fluorinated silicate glass (SiOF) containing 7 at.% F (Si36F8O68 cell), one Kr atom, min.-energy site, 1 cell, d(center–nearest atom) = 3.07 Å in pristine glass, min. contact d(Kr···F) = 3.13 Å by r2SCAN+rVV10 (remark: not checked against measurements; the glass is a bond-switching model) → solution energy (relative to the free gas, negative if bound) -0.32 eV, zero-point energy (ZPE) contribution to the energy of solution 0.01 eV
clean α-Al2O3(0001), surface Al atom (bonded to 3 O, and to F of the adsorbate; 0.2 Å above the adsorbate-free surface's top heavy atom) beside intact adsorbed CHF3, surface coverage 0.73 nm⁻² by r2SCAN+rVV10 → minimum bond distance r_min(Al–O) 1.70 Å, longest Al-O bond distance 1.71 Å, aluminum–fluorine bond distance to the adsorbate 1.94 Å
surface reaction SiHOC(CH3)(CHC(CH3)(O))(ads) → SiOC(CH3)(CHC(CH3)(O))(ads) + H(ads) on MnP-type RhSi(011) with Si termination (lattice parameters b < a < c) by RPBE//rev-vdW-DF2 (remark: not checked against measurements) → reaction energy for separately adsorbed reactants and products 0.53 eV
TMA on the clean RuAl(110) surface, molecular adsorption, coverage 1.00 nm⁻² by rev-vdW-DF2 (remark: the same calculation in r2SCAN+rVV10 missed its lab check) → E_ads (vs. ½ Al2Me6) -1.41 eV
bare (0001) face of ruthenium, reaction Ru(dmpd)2 → C14H21Ru* + H* (by C-H scission; Ru(dmpd)2 = bis(2,4-dimethylpentadienyl)ruthenium) at a full inhibitor layer of (dimethylamino)trimethylsilane (bound by SiMe3(NMe2) → SiC5H14N* + ½ H2; 1.9 per nm²), cell footprint 1.57 nm² by optB88-vdW//r2SCAN+rVV10 (remark: not checked against measurements; an unconfirmed saddle; the inhibitors move aside, over an unknown barrier) → apparent barrier (transition state vs. separated reactants) 0.85 eV, activation barrier from the adsorbed state 1.48 eV, shift of the transition-state energy by the inhibitor, inhibited less uninhibited surface, each at its best site 3.45 eV
aqueous cleavage of the Ge-Si bond of Ge(OSiH3)(SiH3)2-SiH3 (a cluster model of SiGe under its native oxide) by F⁻, microsolvated by 3 extra waters, 1 mol/L etchant, associative route by ωB97M-V/C-PCM//B3LYP-D4 (remark: this method missed its lab check; no saddle was found, so a constrained structure stands in for it) → first transition-state free energy referenced to the reactants at infinite separation (germanium–fluorine bond formation, 25 °C) 53.8 kJ/mol
AlN(0001) slab in which three of every four top aluminum atoms carry NH2 and the fourth carries NH3, reaction N-H* + Hf(OiPr)4 → N-Hf(OiPr)3* + iPrOH (Hf(OiPr)4 = tetraisopropoxohafnium), cell footprint 1.00 nm² by optB88-vdW//r2SCAN+rVV10 (remark: not checked against measurements; the polar slab has an unscreened field) → reaction energy with the products still adsorbed, referenced to the separated reactants -1.83 eV, reaction energy to the fully separated products, referenced to the separated reactants -1.25 eV, desorption energy E_des of the gas-phase product 0.57 eV
self-trapped holes (a peroxide at charge +2) in amorphous In-Zn oxide (In:Zn = 1:3), on atoms within a few Å of an O site at the top of the valence band, originally bonded to Zn at 1.98 Å, Zn at 1.98 Å, In at 2.07 Å, Zn at 2.14 Å, Fermi level at the conduction band minimum, against the perfect film by HISS (remark: a learned potential made the glass; not checked against measurements, and a related check on crystals missed; one site in one model) → formation energy in charge state +2 3.52 eV
α-cristobalite SiO2(101) with 4.9 single silanols per nm², surface O atom (bonded to Si, and to Hf of the adsorbate; 0.4 Å below the adsorbate-free surface's top heavy atom) beside the adsorbed product of the step O-H* + HfCp(NMe2)3 → O-Hf(NMe2)3* + CpH, coverage 0.61 per nm² by r2SCAN on r2SCAN+rVV10 geometries (remark: the product may have lower forms) → ground-state partial charge on O from Bader analysis -1.49 e, q_Bader(O) with the core hole (hole charge included) -0.84 e
homogeneous gas reaction in which Ru(CO)4 oxidatively adds CH4 to afford RuH(CH3)(CO)4 by ωB97X-D3(BJ) → atomic charge of Ru in the first reactant from Hirshfeld population analysis 0.13 e, length of the reacting C–H bond in the second reactant 1.10 Å, Mayer bond index for the C-H bond that reacts in the second reactant 1.00, Hirshfeld partial charge on the C atom of the second reactant -0.17 e
Sb at the Σ5 (210)[001] symmetric tilt grain boundary in fcc Cu, one solute atom per 0.86 nm² by GGA-PBEsol (remark: only its sign in r2SCAN was checked against measurements) → change in Griffith work of interfacial separation per solute atom (Rice-Wang, negative if embrittling), solute kept at the site where cleavage finds it -1.24 eV
monoclinic HfO2, space group P21/c, doped with magnesium (3.12% of cation sites) and containing 1.56% compensating oxygen vacancies, epitaxially strained to the (111) plane of the polar phase at -1% biaxial strain, in its own lowest-energy orientation, single Hf31MgO63 SQS by DFT-LDA (remark: not checked against measurements; the monoclinic phase is strongly distorted) → mean static dielectric constant at fixed strain 20.9, clamped static ε⊥, with the long axis at approx. 55° and the twofold axis at approx. 55° to the film normal and the normal within its acute angle 19.4, mean optical dielectric constant 4.90, smallest principal component of the clamped static dielectric tensor 15.2, ε2^S (static, ε1^S ≤ ε2^S ≤ ε3^S, principal values) 20.1, greatest principal value of the static relative permittivity tensor at zero strain change 27.6
the reaction CHC(CF3)O* → CF3CO* + CH* on Ir(211) by rev-vdW-DF2 → dTS(C–C) of the breaking bond 1.81 Å, ν_imag of the transition state (magnitude, slab frozen) 475 cm^-1, net QTAIM charge on the adsorbate in the transition state -0.72 e, ZPE correction to the forward barrier -0.10 eV
Hf(NEtMe)4 adsorbed on TiN(111), with a full layer of O in the places of the next N, and H on one O in three, coverage 0.62 per nm², reacted: HfC12H35N4 (with H3 from the surface, on O) by rev-vdW-DF2 (remark: not checked against measurements; an idealized termination; other products may be lower) → energy of reactive adsorption from the gas phase, negative for exothermic adsorption -2.71 eV
bare Si(100), with buckled dimers (p(2×2)), one impact of a neutral 25 eV Ar atom, incident along the normal, aimed at a point 0.1 Å from the middle of the widest gap between the top atoms, on a line that passes 2.00 Å from Si 1.4 Å below the top and 0.10 Å from Si 2.7 Å below the top, slab at 0 K, at the moment of the greatest force on the projectile by r2SCAN molecular dynamics (remark: the slab is thin for this impact; one trajectory, not a mean) → projectile position along the inward surface normal, with the highest host atom as zero 1.30 Å
Ru/a-HfO2/Ru junction with (0001)-oriented electrodes, Hf atom (bonded to 5 O at 2.09 to 2.21 Å and 1 Ru at 2.69 Å; 2.5 Å into the amorphous HfO2 from the electrode's outer plane) in a stack by LAK ΔSCF on r2SCAN geometries (remark: atoms' shifts narrowly missed their lab check; one small model of the interface; the stack has a lower, rebuilt form; the oxide's binding energies are probably too high) → Hf 4f binding energy relative to gas-phase HfF4 (solid referenced to the Fermi level, gas to the vacuum level) -9.12 eV
bare monoclinic-phase HfO2 (-111) substrate, surface O atom (bonded to 2 Hf, and to C of the adsorbate; level with the adsorbate-free surface's top heavy atom) beside intact adsorbed hexafluoroacetylacetone (enol), surface coverage 0.76 nm⁻² by HSE06 ΔSCF on r2SCAN+rVV10 geometries (remark: its lab check passed, but had no case like this; at best metastable, as a reacted form is lower) → O 1s core ionization energy (relative to the vacuum level of the surface with no adsorbate, calibrated using one experimental peak) 537.14 eV, EB(O 1s) − EB(substrate O 1s) 1.66 eV
V_O near the a-La2O3/a-SiO2 interface, 0.5 Å into the amorphous La2O3 from interface 1, total charge +1, reaction: H in the O vacancy → the vacancy + H on a nearby anion by r²SCAN (remark: one path at one site in one model; not checked against measurements) → Ea (forward) 1.25 eV, Ea,rev 0.66 eV, reaction energy 0.59 eV
gas-phase reaction Hf(MeCp)2(CH3)2 + HOSiH2OSiH2OH → Hf(OSiH2OSiH2OH)(MeCp)2(CH3) + CH4, second reactant: a molecular model of a pair of neighbouring silanols; surface modeled: silica by transition-state theory with Eckart tunneling on PBE0-D3(BJ)//ωB97X-D3(BJ) (remark: not checked against measurements; a proton relay through the neighboring OH wasn't searched, and can be far lower; overstated, as the saddle lies below the reactants) → log10 k_HPL at 100 °C (k in cm³/molecule/s) -17.0, log10 k_HPL at 200 °C (k in cm³/molecule/s) -17.2, log10 k_HPL at 300 °C (k in cm³/molecule/s) -17.3, log10 k_HPL at 400 °C (k in cm³/molecule/s) -17.4
free-standing (001) slab of tetragonal (P42/nmc) ZrO2 with 5 cation layers, indices defined for lattice constants 3.6, 3.6, 5.2 Å, nothing adsorbed by one-shot HSE06 on r2SCAN+rVV10 orbitals and geometries (remark: not checked against measurements) → surface energy σ (mean of both faces) 1.26 J/m², excess energy over the monoclinic bulk crystal (space group P21/c) 504.1 meV per cation, polymorph energy of the bulk from which the slab was cut, measured from the monoclinic (P21/c) bulk 96.6 meV per cation
aqueous species BaCl(H2O)7⁺, distorted dodecahedral, singlet by B3LYP-D4/C-PCM with no outer waters → barium–chlorine bond length 3.490 Å, shortest Ba–O(aqua) bond length 2.782 Å, longest Ba–water bond distance 2.840 Å
tetragonal P4mm BaTiO3(001) ferroelectric capacitor with Pt(001) electrodes under short-circuit boundary conditions, 17 cation planes thick, ending in TiO2, at -1% biaxial strain, fcc Pt strained to fit the film, abrupt single-domain model, planes counted from the interface that the polarization points away from by r2SCAN+rVV10 (remark: not checked against measurements) → average Bader charge of the cations in cation plane 7 2.29 e, average Bader charge of the cations in cation plane 8 1.56 e, average Bader charge of the cations in cation plane 9 2.29 e, average Bader charge of the cations in cation plane 10 1.56 e, average Bader charge of the cations in cation plane 11 2.29 e, average Bader charge of the cations in cation plane 12 1.56 e
Cu2O(100) (native Cu oxide model, 5.6 bridging OH/nm²) vs. a-SiO2 (4.1 OH/nm²), initial uptake of MoOCl4 with no inhibitor, precursor partial pressure 10 Pa by transition-state theory on r2SCAN+rVV10 (no better than guessing on published processes) (remark: this method missed its lab check on sticking probabilities; first steps on ideal surfaces, not a film's selectivity; one patch of a glass that a learned potential made; the slab has a lower form; this approach missed its lab check on selectivity; uptake on oxidised Cu may be too high) → lg of the uptake rate on surface-oxidised Cu relative to that on SiO2, at 250 °C 1.2, lg of the uptake rate on surface-oxidised Cu relative to that on SiO2, at 400 °C 1.8, lg of the uptake rate on surface-oxidised Cu relative to that on SiO2, at 550 °C 2.3
a Si vacancy near the interface of HfO2 on Si(001), 3.1 Å into the Si from interface 1, the upper (001) face of Si against HfO2, at a site bonded to 4 Si by HISS (remark: one site in one model; includes a wider rearrangement of the stack; the carrier is trapped on other atoms nearby; not converged with the cell's size; the same calculation in HSE06 missed its lab check) → +2/+1 trap level above the silicon valence band edge 0.92 eV